formula & space group & functional & bulk modulus [GPa] \\
\hline
NaCuGe & No. 139 & r2SCAN & 43 \\